Simulation summary

Formula	Symmetry	System	Theory	Remark	Result
gaseous InCl3(NMe3)	-	name: trichloro(trimethylamine)indium	B2GP-PLYP-D3(BJ)//ωB97X-D3(BJ)	not checked against measurements	VIE 10.77 eV; adiabatic ionisation potential (AIP) for forming the cation as weakly bound fragments 9.01 eV; adiabatic electron affinity 1.28 eV; vertical detachment energy (VDE) of the anion 2.48 eV
hydroxylated alpha-phase Al2O3 (0001) with 15.3 × 10¹⁴ bridging OH groups per cm²	-	Al atom (in C2H6Al; bonded to 2 C, and to 2 O of the surface) of the adsorbed product of the step O-SiMe3* + AlMe3 → O-AlMe2* + SiMe4 (earlier: SiMe3(NMe2) binds at O-H and loses NMe2 as HNMe2), 0.73 nm⁻² coverage	PBEsol ΔSCF on r2SCAN+rVV10 geometries	its lab check passed, but had no case like this; its calibration, in a metal, may not carry over; the product may have lower forms	Al 2p3/2 core-level binding energy (CLBE, from the surface's pre-adsorption vacuum level, aligned to one measured peak) 77.13 eV
RhCl(PF3)* → RhCl* + PF3* on Rh(111) precovered with 6.0 O atoms/nm²	-	supercell area of 1.01 nm²	RPBE//rev-vdW-DF2	the barrier may be too high, as the path starts above the reactants' lowest state; the layer rearranges into a higher form than its reference, and a lower one may exist; the barrier may be too low, as DFT didn't follow the whole path	transition-state energy relative to the adsorbed reactant 1.23 eV; ETS − E(separately adsorbed products) 1.48 eV; transition-state destabilisation relative to the clean surface, both energies referenced to the gas (positive = less stable) 1.53 eV
amorphous Ga2O3	-	15 non-hydroxyl O atoms (those within 4 Å of the defect) at interstitial H (charge +1; as a hydroxyl; nearest metals Ga at 2.4 Å, Ga at 2.5 Å, Ga at 2.7 Å, Ga at 3.1 Å and Ga at 3.3 Å)	r2SCAN	not checked against measurements; a learned potential made the glass; includes a lasting rearrangement of the glass; without the cell's charged background, about 0.2 eV higher per unit of positive charge	average O 1s XPS binding-energy shift (initial-state approximation, referenced to the same atoms without the defect) -0.04 eV
reaction TiCpCl2* + AlH(CH3)2Cl* → Ti(CH3)CpCl2* + AlH(CH3)Cl* on Al-terminated Al3Ti(110)	-	-	rev-vdW-DF2	this method puts whole depositions too far uphill	reaction energy with each species adsorbed separately 0.58 eV
H–I bond breaking in HI* to yield H* and I* on Si-terminated IrSi(011) (crystal axes b < a < c)	-	-	r2SCAN+rVV10//rev-vdW-DF2	not checked against measurements	reaction energy with each species adsorbed separately -1.63 eV
amorphous multicomponent oxide with In, Ga and Zn cations in a mole ratio of 1:2:1	-	Ga atom (neighbours O at 1.81, 1.84 and 1.86 Å; nearest metal Zn at 2.86 Å; 3.18 Å from the defect) with the most spin in its sphere at an O vacancy holding one H (charge 0; as H on metal; the missing O was bonded to 1 In, 1 Ga and 1 Zn; nearest metals Ga at 1.8 Å, In at 2.1 Å, Zn at 2.5 Å, Ga at 2.9 Å and Zn at 3.1 Å)	r2SCAN	a learned potential made the glass; it may ionize in a larger cell; this form is never the stable one in HSE06	s contribution to the local spin moment in the PAW sphere 0.055 electrons; atomic p spin population (PAW sphere) 0.077 electrons; spin-up minus spin-down d occupation in the atom's PAW sphere 0.014 electrons
amorphous InGaZnO4 with 6.9 OH per nm²	-	Cl atom (in Cl4Ta; bonded to Ta; accepting an H bond from O; one of 2 alike) of reacted TaCl5 (split into Cl4Ta (on In and O) and Cl (on Ga)), coverage 0.86 per nm²	r2SCAN ΔSCF on r2SCAN+rVV10 geometries	not checked against measurements; one small patch, and a learned potential made the glass; the surface is metastable, as it has a lower form; other products may be lower	core-level shift (CLS) of Cl 2p3/2 with respect to the mean over the distinct Cl atoms bound to Ta in the free TaCl5 molecule -2.44 eV; initial-state part of the Cl 2p3/2 shift (relative to Cl bonded to Ta in gaseous TaCl5, the mean over its unlike such atoms) -1.54 eV; final-state (screening) part of the Cl 2p3/2 shift (relative to Cl bonded to Ta in gaseous TaCl5, the mean over its unlike such atoms) -0.90 eV
the Σ33 (441)[1-10] symmetric tilt grain boundary in rock-salt TiN	-	-	r2SCAN	-	largest interstitial void radius, measured to the nearest nucleus 2.00 Å
a vacancy of Se beside a vacancy of Se in the same plane in free-standing monolayer 1T-ZrSe2	-	-	dielectric-dependent range-separated hybrid r2SCAN	a further charge may be stable	stable charge state at midgap Fermi level 2 e; most positive stable charge state 2 e; minimum stable defect charge q_min 0.00 e
missing O atom near the interface of amorphous SiO2 with amorphous InGaZnO4, atomistic model 2	-	5.4 Å into the amorphous SiO2 from interface 1, total charge 0, reaction: Si-Si + H2 → Si-H + H-Si	r2SCAN+rVV10	one path at one site in one model; may include a change elsewhere in the stack; not checked against measurements	initial-state energy, EIS, with the lone neutral site and H2 in the gas phase as the energy zero 0.19 eV; saddle-point energy relative to the neutral site and H2 at infinite separation 2.31 eV; relative energy of the final state (zero: separated neutral site and H2 gas molecule) -0.24 eV
gaseous AlMe2(dmae)	-	dmae: 2-dimethylaminoethoxo	PBE0-D3(BJ)	-	R(Al-C), central atom-ligand 1.970 Å; R(Al-O), central atom-ligand 1.760 Å; R(Al-N), central atom-ligand 2.079 Å; intrinsic atomic orbital partial charge on the central aluminum 1.17 e; Bader charge of the central Al atom 2.40 e
EtOH adsorbed on bare Mo(110)	-	coverage 0.89 per nm², intact	r2SCAN+rVV10	-	surface preparation energy (distortion to the adsorption geometry) 0.09 eV; energy cost of distorting the adsorbate from its free geometry to its adsorbed geometry 0.07 eV; interaction energy of the strained adsorbate and surface in the distortion/interaction analysis -1.25 eV; E_ads,nl (nonlocal dispersion part of the adsorption energy) -0.31 eV
monoclinic zirconia	No. 14	substitutional F on the O site, charge 0, spin 1/2, on the O site with 3 Zr at a mean 2.09 Å, about C1 symmetry, nucleus: Zr with 7 O at 2.08 to 2.27 Å, 3.25 Å from the atom with the most spin	r2SCAN on HSE06 geometries	-	Voronoi atomic spin population ρ 0.149 electrons
CH2C(CH)CH2O on the (10-15) surface of ruthenium	-	-	rev-vdW-DF2	-	smallest bond length between C of the adsorbate and Ru of the surface 2.06 Å; smallest bond length between H of the adsorbate and Ru of the surface 1.91 Å; smallest bond length between O of the adsorbate and Ru of the surface 2.07 Å; C–H bond length in the adsorbate 1.18 Å; largest C-C bond length inside the adsorbate 1.53 Å; C–O bond length in the adsorbate 1.44 Å
alpha-quartz silica	No. 154	substitutional Ga on the Si site, most stable geometry for each charge state	HSEsol	not checked against measurements	(0/-) charge transition level above the VBM 1.32 eV; pressure dependence of the (0/-1) level above EV, d(ET − EV)/dP 5 meV/GPa; pressure coefficient of EC − ε(0/-1) 99 meV/GPa